compound, symmetry, system, theory, remark, result, experiment
SnZn₅Ti₂, Pbam, "Mo-on-Ti substitution, substituted fraction x = 1/8", r2SCAN+rVV10, -, electronic DOS in a window of about ±0.4 eV centered on the Fermi energy 0.359 states/eV per atom, -
TaWAs₃ (100), C2/m, slab thickness = 5.5 Å, r2SCAN, -, electronic DOS in a window of about ±0.2 eV centered on the Fermi energy 0.626 states/eV per atom, -
Rb₂PBr₅ (100), I4mm, slab thickness = 15.4 Å, r2SCAN, -, EA 3.27 eV, -
Co₂Nb, Fd-3m, "In-on-Nb substitution, substituted fraction x = 1/8", PET-OMat-S (machine-learned potential), -, substitution energy 0.50 eV, -
Al₁₆Rh₇Ti₆, Fm-3m, "Cd-on-Al substitution (9-fold site), substituted fraction x = 1/16", HSE12, -, electronic DOS in a window of about ±0.4 eV centered on the Fermi energy 0.327 states/eV per atom, -
Pt2S3, R-3m, -, HSE06+D3(BJ), -, electronic DOS in a window of about ±0.4 eV centered on the Fermi energy 0.166 states/eV per atom, -
plutonium monophosphide, Fm-3m, -, HSE06, -, magnetic moment per atom 2.49 μB/atom, "saturation moment per atom 0.21 μB (NaCl type, magnetization)"
PdLa₃, Cmcm, -, PBEsol, -, electronic DOS in a window of about ±0.4 eV centered on the Fermi energy 1.281 states/eV per atom, -
Ge₁₄Sb₂Se₁₉, P1, pair in the middle configuration, r2SCAN+rVV10, "doubtful: the cells may differ in a second way, such as a distortion that only some of them made, so their differences needn't come from the stated change", energy of the pair relative to the two isolated defects 0.487 eV, -
Zn₃Hg₃S₂Se₄, P3m1, -, BLYP, -, calculated energy gap between occupied and unoccupied states 0.000 eV, -
LaTi2Ir2, I4/mmm, "neutral Ir-on-Ti antisite, 25-atom cell", HSE06, -, electronic DOS in a window of about ±0.4 eV centered on the Fermi energy 0.650 states/eV per atom, -
Al₃In₃NP₅, P3m1, "Fe-on-Al substitution (site 1 of 3), substituted fraction x = 1/9", PBEsol, "doubtful: the moment doesn't fit the electron count, so bands are partly filled on this k-mesh", cell spin magnetic moment 4.701 Bohr magnetons; largest single-site spin moment (m_max) 3.166 Bohr magnetons, -
ZnRhCa (010), Pnma, slab thickness = 8.7 Å, LDA, doubtful: it includes the strain energy of another functional's geometry, E_surf 1.43 J/m², -
Ba2Pt6AlP, R-3m, "(11-20) surface, 6.5 Å film", MACE-MPA-0 (machine-learned potential), -, E_surf 0.92 J/m², -
TiTaNb2C3, R3m, "(11-20) surface, 6.2 Å film", r2SCAN, -, work function φ 3.50 eV, -
Cu₇Ag (110), P4/mmm, slab thickness = 9.2 Å, BEEF-vdW, doubtful: it includes the strain energy of another functional's geometry, E_surf 1.18 J/m², -